DFT results

| Formula | Symmetry | Case | Theory | Remark | Result |
|---|---|---|---|---|---|
| amorphous SiO$_2$ surface with 4.1 fluorine atoms per square nanometer | - | etch step (*O)2SiF2 + H(g) → (*O)SiF2• + *OH (H• breaking the Si-O back bond, from the O side), starting coordination of one Si at the site: 2 F at 1.56, 1.58 Å + 2 O at 1.60, 1.61 Å, scissile bond 1.61 Å, A$_{cell}$ = 1.45 nm² | r2SCAN+rVV10 | not checked against measurements; one patch of a glass that a learned potential made; one site of one small amorphous model; the surface is metastable, as it has a lower form | pre-reaction adsorption energy (negative = favorable) -0.03 eV |
| SiHCl$_3$ + CH$_3$CH$_2$OH → SiCl$_3$OCH$_2$CH$_3$ + H$_2$ TS (protolysis, gas phase) | - | singlet PES | ωB97X-D3(BJ) | - | r_Si–H (breaking bond) 1.69 Å; breaking-bond Si-H MBO 0.57; r_H–O (breaking bond) 1.15 Å; breaking-bond H-O MBO 0.46; distance between the Si and O atoms of the bond being made 1.77 Å; MBO of the forming Si–O bond 0.82 |
| one F atom on free-standing monolayer 1H-WSe2 with two Se vacancies, one in each face and as close as they can be | - | where it lands | r2SCAN+rVV10 | - | largest harmonic wavenumber from the guest-only partial Hessian (sheet frozen) 381 1/cm; 2nd highest harmonic vibrational frequency of the guest (sheet fixed) 313 1/cm; harmonic wavenumber ν̃ of the 3rd highest guest mode (rigid sheet) 279 1/cm |
| hexagonal vanadium aluminium carbide (V$_2$AlC) | P6$_3$/mmc | boron trapped by the vanadium vacancy, B coordinated by 3 C, vacancy formation energy included, referenced to α-rhombohedral B and elemental V | RPBE on rescaled r2SCAN geometries | not checked against measurements | solution energy E$_{sol}$ excluding zero-point energy 3.46 eV |
| the aqueous cleavage of the In-O bond of In(OH)2(H2O)-OGa(OH)2(H2O) (a cluster model of an oxide of In, Ga, Zn or Sn, such as IGZO or ITO) by HF with H3O⁺ | - | 3 further explicit waters, etchant at 1 mol/L, its parts already together, a path on which the metal first binds the new group | LC-ωPBE-D3(BJ)/SMD//B3LYP-D4 | this method missed its lab check; the change with temperature is unreliable; the metal has fewer neighbors than in many solids, so may react far more easily than its film; the metal may hold too few waters; ωB97M-V's barriers on metals are below measured ones; forms with a further bridge, which can be much lower, were left out | decadic logarithm of the Eyring–Polanyi rate per bond in s⁻¹ at 80 °C with the pre-formed etchant complex at 1 mol dm⁻³ 5.6 |
| N on C's site with added H near the interface of nitrided SiO2 on the polar faces of 4H-SiC | - | 6.4 Å into the 4H-SiC from interface 1 (4H-SiC Si face (0001), SiO$_2$ nitrided) | HSE06 hybrid DFT | one site in one model | total spin magnetization in charge state 0 0.00 μ_B |
| the reaction HCOOH* → COOH* + H* on Ru(0001) precovered with 0.6 cymene per nm² | - | 1.59 nm² cell, cymene: p-cymene | r2SCAN+rVV10//rev-vdW-DF2 | not checked against measurements | reaction energy relative to isolated adsorbed species, without coadsorbate interactions -0.97 eV |
| one Pt atom dissolved in the fluorosilicate dielectric (SiOF) with 7% F | - | charge state q = +2, electron chemical potential at midgap, average over the cells' most stable sites | r2SCAN meta-GGA | not checked against measurements; the glass is a bond-switching model | solution energy with bulk platinum as the reference state 6.97 eV; E$_{sol}$ (ref. free Pt atom) 1.30 eV |
| NO on anatase TiO$_2$(101) after fluorination to 5.2 terminal and 5.2 bridging F per nm² | - | molecularly adsorbed at 0.86 per nm² | r2SCAN+rVV10 | the gap nearly closes, so it's sensitive to the cell and method | smallest interatomic distance between non-bonded adsorbate N and surface F atoms 2.82 Å; largest change in N-O bond length on adsorption -0.028 Å |
| paratellurite (tellurium(IV) oxide) | - | interstitial Ag ($\mathrm{Ag_{i}}$) | r2SCAN with HSE06 band edges | a lower state may be missing; less sure for a partly filled d or f shell; an unsure finite-size correction; the carriers may be the host's own; a charge may not be stable; the host's gap may be too narrow | (3+/2+) triple donor level above the valence band 0.46 eV; (3+/2+) triple donor level below the conduction band 3.71 eV |
| alpha-aluminium oxide | - | F-Mg pair ($\mathrm{F_{O}}$–$\mathrm{Mg_{Al}}$), spin-1/2 center with charge +1 and roughly C1 symmetry | HSE06 hybrid DFT | HSE06, which gave the structure, may spread the hole too far | total net spin on aluminum atoms -0.02 electrons; total net spin on fluorine atoms 0.00 electrons; total net spin on magnesium atoms 0.01 electrons; total net spin on oxygen atoms 1.01 electrons |
| Ni-site Ru at the coincidence interface of NiAl(110) on O-terminated α-quartz SiO$_2$(0001) | - | solute occupying the most compressed Ni site, one per 1.74 nm², surface cells matched 15:8, rotated by 30°, SiO$_2$ strained 2.9% and 0.8% | r2SCAN meta-GGA | not checked against measurements; an idealized interface, with no sites tried inside the SiO2; the partner has distorted | ΔE$_{seg}$ from a substitutional site in bulk NiAl (negative = attractive) 0.02 eV |